{"compound": "hydrogen at the Σ13 (320) symmetric tilt boundary about the [001] axis in fcc copper", "system": "interstitial, 1.45 solute atoms per nm²", "method": "r2SCAN", "closest H-Cu approach [angstrom]": 1.84, "net atomic charge of the H solute from Bader analysis [e]": -0.29, "segregation-induced normal expansion of the grain boundary, relative to the undecorated boundary [angstrom]": 0.03}